## YCuPbS3 [P21/m]
HSE06 results
theoretical VBM–CBM gap: 2.5 eV

## 2H-TaS2 [P6_3/mmc], under uniaxial strain of +2.4% in the [1-100] direction, other dimensions fixed
rVV10 results
theoretical VBM–CBM gap: 0.0 eV

## CuSi [F-43m]
HSE06 results
theoretical VBM–CBM gap: 0.0 eV

## ordered SnSe0.5Te0.5, atomically thin sheet, under an in-plane biaxial strain of -1.2%
HSE12 results
theoretical VBM–CBM gap: 0.7 eV